Crystal & Space group & Functional & Magnetic moment [μB/atom] \\
\hline
tetragonal FeCoSb & P4/nmm, No. 129 & r²SCAN+rVV10 & 1.52 \\